First-principles data

## non-crystalline InGaZnO4, O atom (bonded to 1 In, 1 Ga and 1 Zn; 2.33 Å from the defect) at interstitial H (charge +1; as a hydroxyl; nearest metals Ga at 2.4 Å, Zn at 2.4 Å, Zn at 2.5 Å, Zn at 2.8 Å and Ga at 2.9 Å)
r2SCAN results
remark: not checked against measurements; a learned potential made the glass; without the cell's charged background, about 0.2 eV higher per unit of positive charge; with the core hole its sign may differ
initial-state ΔBE(O 1s) vs. the O mean in the defect-free film: -0.60 eV
initial-state O 1s core-level binding energy shift relative to the same atom in the defect-free structure: 0.14 eV